Compound	Space group	Theory	Theoretical VBM–CBM gap [eV]
tetragonal AgBSe<sub>2</sub>	I-42d, #122	r2SCAN+D3(BJ)-ATM	2.11